PBEsol+D3(BJ) gives rhombohedral perovskite CsGeBr3 (remark: doubtful: this method may have relaxed the cell to another structure than the given one) a G_VRH of 16.86 GPa, a Hill Young's modulus EH of 42.56 GPa, a c11 of 51.11 GPa, a c12 of 16.51 GPa, a c13 of 22.12 GPa and a c33 of 45.32 GPa.
DFT (PBE) predicts that Pb2SnSe3 in P-3m1, trigonal (using the Pb2SnS3 cell parameters) (remark: doubtful) has a G_VRH of 33.71 GPa, a Hill Young's modulus EH of 87.50 GPa, a c11 of 116.2 GPa, a c12 of 38.74 GPa, a c13 of 61.14 GPa and a c33 of 94.19 GPa.